Computed values

DFT (r2SCAN) run on charge-compensated Al/Ce co-doped polar orthorhombic ZrO₂ (Pca2_1) with Al on 6.25% and Ce on 3.12% of cation sites and vacancies on 1.56% of O sites, stress-free, one quasi-random Zr29Al2CeO63 cell, uniform polarization reversal through the tetragonal structure (remark: not checked against measurements) finished: activation barrier for ferroelectric switching = 18.7 meV per formula unit, E_reversed − E_initial (dopants fixed in place) = 15.0 meV per formula unit, Ps along c (ΔP/2) = 41.2 μC/cm²
rev-vdW-DF2 run on the reaction cyclo[CH(SiCl2)CHCHCHCH]* → (Cp)* + SiCl2* on Si-terminated NiSi2(111) (remark: a much lower path may exist) finished: stretched Si-C bond length in the TS geometry (bond breaking) = 2.33 angstrom, magnitude of the TS imaginary frequency with the slab atoms held fixed = 145 cm-1, total net Bader charge of the adsorbed species in the TS geometry = -0.47 e, ZPE(TS) − ZPE(reactant state) = -0.06 eV
r2SCAN+rVV10 with PBEsol's Born charges and ε∞ run on rock-salt MgO with 4 Be for Mg in 16 formula units, one quasi-random cell, (111) film clamped to the lattice of TiN, space group P1, pseudocubic axes a ≤ b ≤ c, single domain at 0 K and fixed strain (remark: not checked against measurements; for one orientation of the dopants; r2SCAN+rVV10 misses the rise in permittivity seen in real (Be,Mg)O films) finished: effective dielectric constant perpendicular to the film plane over a ±1 MV/cm field range = 9.51, electric-field-induced polarisation normal to the film plane at 1 MV/cm = 0.75 μC/cm², stored energy density at an out-of-plane field of 1 MV/cm = 0.38 J/cm³
B2GP-PLYP-D3(BJ)//ωB97X-D3(BJ) run on gas-phase negative ion formation via e⁻ + GeFBr → GeBr + F⁻ (remark: not checked against measurements) finished: Eth (thermochemical, 0 K) = 2.00 eV
HISS run on F dopant at the O site of amorphous In-Zn-O with cation ratio In:Zn = 5:1, mean over sites, Fermi level at the conduction band minimum, against ½F2 and ½O2 (remark: a learned potential made the glass; not checked against measurements; some sites trap no further electrons) finished: defect formation energy, q = +1 = -1.35 eV
DFT (r2SCAN) run on fcc copper, vacancy-assisted diffusion of substitutional Ru on Cu sites, path: the lowest for long-range travel (remark: a rival form or path lies close; the same calculation in PBEsol missed its lab check) finished: lowest principal value of the elastic dipole difference, saddle point minus orientation-averaged ground state (positive = expansive) = -3.5 eV, middle principal value of the elastic dipole difference between the transition state and the orientational average of the ground state, positive for expansion = 0.7 eV, max. principal value of the migration dipole tensor, transition state minus orientational average of the ground state (> 0 for expansion) = 6.3 eV
transition-state theory on optB88-vdW//r2SCAN+rVV10 run on clean (110) surface of molybdenum, reaction Mo(C6H6)2 → C12H11Mo* + H* (by C-H scission) at a full inhibitor layer of (dimethylamino)trimethylsilane (bound by SiMe3(NMe2) → SiC5H14N* + ½ H2; 2.0 per nm²), 1.54 nm² cell, gas at 10 Pa (remark: not checked against measurements; a structure isn't fully relaxed; an unconfirmed saddle; the inhibitors move aside, over an unknown barrier; with estimated vibrations) finished: base-10 logarithm of the reactive sticking coefficient, 250 °C = -7.8
transition-state theory on HSE06-D3(BJ)//r2SCAN+rVV10 run on amorphous HfO₂ with 6.7×10¹⁴ OH/cm², reaction [CH3O3S]* + Hf(NMe2)4 → NMe2* + [CH3O3S]Hf(NMe2)3* (Hf(NMe2)4 = tetrakis(dimethylamido)hafnium) at a full inhibitor layer of methanesulfonic acid (bound by MeSO3H + OH* → CH3SO3* + H2O; 4.2 per nm²), 1.19 nm² cell, gas at 10 Pa (remark: not checked against measurements; from a constrained structure, not a true saddle; in the adsorbed product the ligand only bridges to the surface; one patch of a glass that a learned potential made; the constraint may raise the top; the product can fall back, so it assumes a further step that takes 1 s; with estimated vibrations) finished: log₁₀ of the net reaction rate per surface site (s⁻¹) at 150 °C, side reactions ignored = -30.8, log₁₀ of the net reaction rate per surface site (s⁻¹) at 250 °C, side reactions ignored = -28.9, log₁₀ of the net reaction rate per surface site (s⁻¹) at 350 °C, side reactions ignored = -27.6
r2SCAN+rVV10 run on a shorted capacitor of tetragonal (P4mm) BaTiO3 (001) between Fe(001) electrodes, 17 cation planes thick, ending in TiO2, bcc Fe strained to fit the film, abrupt single-domain model, planes counted from the interface that the polarization points away from (remark: not checked against measurements) finished: DOS at the Fermi level in cation layer 7 = 0.017 per eV per cation, DOS at the Fermi level in cation layer 8 = 0.00033 per eV per cation, DOS at the Fermi level in cation layer 9 = 0.031 per eV per cation, DOS at the Fermi level in cation layer 10 = 0.00059 per eV per cation, DOS at the Fermi level in cation layer 11 = 0.060 per eV per cation, DOS at the Fermi level in cation layer 12 = 0.0010 per eV per cation
ωB97X-D3(BJ) run on gaseous GaCl2(OiPr)⁺, doublet, cation of: dichloro(isopropoxo)gallium (remark: the ion is at best metastable) finished: distance between the central Ga atom and a coordinating Cl atom = 2.063 angstrom, Ga–O interatomic distance = 1.928 angstrom, θ_Cl-Ga-Cl = 141 °, narrowest Cl–Ga–O angle = 109 °, largest Cl–Ga–O bond angle = 110 °
B2GP-PLYP-D3(BJ)//ωB97X-D3(BJ) run on process SeCl₄(g) + e⁻ → SeCl₃(g) + Cl⁺(g) + 2e⁻ (remark: not checked against measurements) finished: Eth (thermochemical, 0 K) = 14.70 eV
PBE0-D3(BJ) run on gaseous GaCl2(NHiPr) finished: dipole moment = 2.90 D, E_HOMO = -7.35 eV, computed energy difference between the LUMO and the HOMO = 6.17 eV, vibrational zero-point energy = 297.1 kJ/mol, S°(298 K) = 425 J/(mol K), strongest IR band position (harmonic) = 451 cm-1